DFT results

Crystal & Space group & Method & Result \\
\hline
Sr$_{4}$MnN$_{4}$ & P$\bar{1}$ & HSE & calculated energy band gap 0.66 eV \\
Sc6Rh2Pd & Fmmm & r²SCAN & cell volume per atom 19.6 Å³ per atom \\
Zn$_{2}$MnTa$_{2}$O$_{8}$ & C2/c & r2SCAN+U & incompressibility 146 GPa \\
PdCuZn & I4mm & r²SCAN & ratio of absorption cross-section to particle volume for a small sphere suspended in water at wavelengths of 400 to 700 nm 27 μm²/μm³; ratio of absorption cross-section to particle volume for a small sphere suspended in water at wavelengths of 700 to 1350 nm 3.4 μm²/μm³ \\